Computed values

delafossite CuInO2, +1.5% biaxial strain parallel to (0001) | DFT (LDA) | computed energy gap: 0.2 eV